[r2SCAN] Hf3Zr9O4 (R32, no. 155): density = 8.31 g/cm³, energy above competing phases = 2 meV/atom, cohesive energy = 6.62 eV/atom, states at Fermi level = 0.35 per eV per atom
[r2SCAN] CsPaSc2As2Te2 (R-3m): density = 6.23 g/cm³, energy above competing phases = 52 meV/atom, cohesive energy = 4.56 eV/atom, states at Fermi level = 0.34 per eV per atom
[r2SCAN] La3Th2Si3C (P63/mcm), (20-21) surface: surface energy = 0.99 J/m2
[HSE06] YBiO4 (P2/c, no. 13): calculated band gap = 2.20 eV
[r2SCAN] AcRh2Si2(1 1 0) surface (P21/c, no. 14): surface energy = 1.28 J/m2
[r2SCAN] Gd(CN2)F (Pnma, no. 62): volume = 14.0 Å³/atom
[r2SCAN] Be3P2 (P-4m2, no. 115): calculated band gap = 0.85 eV
[DD-r²SCANH with spin-orbit coupling] Na3Ba2Th3F18 (Im-3m, no. 229): calculated band gap = 3.77 eV
[r²SCAN+rVV10] BaSb2Te4 (Cmcm), (110) surface: surface energy = 0.39 J/m2
[r2SCAN] Zr11N16 (P-4, no. 81): density = 6.56 g/cm³, energy above competing phases = 150 meV/atom, cohesive energy = 6.72 eV/atom
[r2SCAN] Lu3SiC (Cmcm, no. 63), He in an interstitial position (He_i) (remark: in a cell of 20 atoms): binding energy of one added He atom = -1.46 eV, volume that one added He atom takes up = 1.8 Å³
[r2SCAN] type-I clathrate Ba4Zn3Si20(1 0 0) surface: surface energy = 0.94 J/m2